ordered In<sub>0.5</sub>Ga<sub>0.5</sub>P [Cmmm], at 6 GPa; B1WC; calculated smallest valence-to-conduction band gap at the same k-point 1.911 eV [lab value: In0.5Ga0.5P (alloy, F-43m) at ambient pressure: band gap = 1.9 eV (298 K, direct, disordered, lattice-matched to GaAs, spectroscopic ellipsometry)]